Calculated properties

With r²SCAN, we obtain for Hf2 Mg2 Pt3 (No. 8) a volume of 18.5 Å³/atom.

Calculations on a neutral B interstitial in B3Si (Imma) (32-atom cell, B-rich) with GGA-PBEsol yield a defect formation energy of 3.46 eV.

Calculations on the C2 O1 Ti6(0 0 1) surface (No. 136) (film thickness 13.7 Å) with MACE-MPA-0 (machine-learned potential) yield a surface energy of 2.83 J/m2.

With HSE, we obtain for zinc substituting for copper in Cu1 F6 Fr2 (No. 225) (1/4 substitution) (remark: doubtful: the cells may differ in a second way, such as a distortion that only some of them made, so their differences needn't come from the stated change) a density of states within about 0.4 eV of the Fermi level of 0.004 states/eV per atom.

Calculations on a neutral aluminum-on-lanthanum antisite defect in Ag3 Al4 Ga1 La2 (No. 115) (30-site supercell, all Δμ = 0 relative to the elemental phases) with LDA (remark: doubtful: it includes the strain energy of another functional's geometry) yield a defect formation energy of 3.41 eV.

With r²SCAN+SOC, we obtain for the Al2 Mg1 Pd1 Pt2 Zr3(1 1 0) surface (No. 38) (film thickness 6.9 Å) a work function of 3.62 eV.

With PET-OMat-S (machine-learned potential), we obtain for the (101) surface of Nb2VSi2 (P4/mbm) (12.4 Å film) a surface energy of 2.34 J/m2.

With HISS, we obtain for cadmium substituting for zinc (site 2 of 3) in Au1 Sn3 Sr2 Zn4 (No. 21) (1/12 substitution) a density of states within about 0.4 eV of the Fermi level of 0.256 states/eV per atom.

With SevenNet-l3i5 (machine-learned potential), we obtain for the Co1 Cu3 Sc4(1 1 0) surface (No. 123) (film thickness 11.2 Å) a surface energy of 0.97 J/m2.

Calculations on the (100) surface of Cu2Ge3O8 (C2/m) (14.4 Å film) with GGA-PBEsol (remark: not the ground state) yield a largest spin moment on one atom of 0.646 μB.

Calculations on the (100) surface of VRuNiGa (I-4m2) (7.6 Å film) with r²SCAN+rVV10 yield a work function of 4.81 eV.

Calculations on B2 Ir3 (No. 43) with r²SCAN+SOC yield a density of states within about 0.2 eV of the Fermi level of 0.535 states/eV per atom.

Calculations on the LuVO3 perovskite(0 0 1) surface (film thickness 10.3 Å) with WC yield a work function of 3.26 eV.

With HISS, we obtain for Ca1 In1 Mg1 (No. 139) a density of states within about 0.4 eV of the Fermi level of 0.514 states/eV per atom.

Calculations on Rh7Co (Fm-3m) with r²SCAN (remark: not the ground state) yield a lattice constant a of 7.561 Å.

With MACE-MPA-0 (machine-learned potential), we obtain for the Hf2 N5 Nb1 Zr2(1 1 0) surface (No. 107) (film thickness 9.0 Å) a surface energy of 1.31 J/m2.

With PET-MAD-S 1.6 (machine-learned potential), we obtain for the (101) surface of Ca3Mg4 (I4/mmm) (11.1 Å film) a surface energy of 0.70 J/m2.

Calculations on Au5 Ge6 Pd3 Sn2 Sr4 (No. 42) with r²SCAN+SOC yield a density of states within about 0.4 eV of the Fermi level of 0.434 states/eV per atom.

Calculations on ruthenium substituting for molybdenum in molybdenum phosphide (MoP) (No. 187) (1/27 substitution) with BLYP yield a density of states within about 0.4 eV of the Fermi level of 0.407 states/eV per atom.

Calculations on the (101) surface of Zr4GaSi (P4/mcc) (6.2 Å film) with r²SCAN+SOC yield a density of states within about 0.2 eV of the Fermi level of 0.911 states/eV per atom.

With BEEF-vdW, we obtain for titanium substituting for palladium (site 2 of 2) in D022 Pd3In (1/24 substitution) a density of states within about 0.4 eV of the Fermi level of 0.477 states/eV per atom.

With PBEsol+DMFT, we obtain for Fe1 Pt2 (No. 141) a largest lasting moment of a d shell in the paramagnet of 2.827 μB and a largest instantaneous moment of a d shell of 2.988 μB.

Calculations on I2 K1 Tl1 (No. 12) with GGA-PBEsol (remark: doubtful: it relaxed to a cell whose proportions differ from the given one's by over 8%) yield a theoretical band gap of 2.85 eV.

With r²SCAN+rVV10, we obtain for Ca1 Co1 Ru1 Si2 (No. 119) a density of states within about 0.4 eV of the Fermi level of 0.474 states/eV per atom.

With GGA-PBEsol, we obtain for the Co4 Ni3 Pd1(0 1 0) surface (No. 12) (film thickness 6.3 Å) a surface energy of 2.56 J/m2.

With MS-PBEl, we obtain for the Li2 Si1 Zn1(0001) surface (No. 194) (film thickness 4.1 Å) (remark: doubtful: it includes the strain energy of another functional's geometry) a surface energy of 0.40 J/m2.

Calculations on aluminum substituting for cadmium (site 2 of 3) in Cd3 Cl3 P1 (No. 6) (1/12 substitution) with r²SCAN yield a substitution energy of 0.30 eV.

Calculations on the ordered Ga0.25Al0.75P0.25Sb0.75(11-20) surface (No. 160) (film thickness 6.4 Å) with GGA-PBEsol yield a surface energy of 0.62 J/m2.

With HSE, we obtain for the (10-10) surface of Sc3AsS2 (P-3m1) (9.6 Å film) a work function of 3.63 eV.

Calculations on a neutral Ga vacancy (site 3 of 4) in In4Ga4P3As5 (Pm) (32-atom cell, from the pure elements) with r²SCAN yield a defect formation energy of 4.05 eV.

Calculations on Zr substituting for La in MgLa2Zn (P4/mmm) (1 in 16) with HSE12s yield a density of states within about 0.4 eV of the Fermi level of 0.817 states/eV per atom.

Calculations on niobium substituting for bismuth in Bi2 Ge1 Te4 (No. 166) (1/8 substitution) with MACE-MPA-0 (machine-learned potential) (remark: doubtful: it includes the strain energy of another functional's geometry) yield a substitution energy of 0.53 eV.